## Zr2TiVS8 (P-3m1), at 1 GPa
rev-vdW-DF2 results
volume: 19.6 Å³ per atom